{"formula": "Ba2ZnF6", "sg": "I4/mmm, #139", "case": "biaxially strained by -3% in the (110) plane", "xc": "DFT-PBEsol", "effective mass of electrons [m₀]": 0.56}
{"formula": "Sr2Se3", "sg": "P-1, #2", "xc": "HISS", "effective mass of electrons [m₀]": 0.33}
{"formula": "Ba2ScBiO6", "sg": "R-3, #148", "case": "constrained to the Pb2ScBiO6 lattice", "xc": "TASK", "effective mass of electrons [m₀]": 0.51}
{"formula": "V4Co5Sb5", "sg": "I-4", "xc": "DFT-PBEsol", "effective mass of electrons [m₀]": 1.07}